| Crystal | Space group | Theory | a-axis length [Å] | b [Å] | c [Å] | Theoretical density [g/cm³] | Nearest-neighbor distance averaged over all atoms [Å] | min. N–1NN distance [Å] | lab value |
|---|---|---|---|---|---|---|---|---|---|
| CBrN | Pmmn | HSE06+D3 | 4.142 | 6.046 | 5.740 | 2.447 | 1.363 | 1.157 | density 2.015 g/cm³ (293 K) |